First-principles data

AsBaF (space group Cmcm), (001) slab, film 4.3 angstroms in thickness by vdW-DF → average DOS within approximately ±0.2 eV of the Fermi level 1.025 states/eV per atom
PdPt2Ti2 (space group P4/mbm) by HSE06 → average DOS within approximately ±0.2 eV of the Fermi level 0.245 states/eV per atom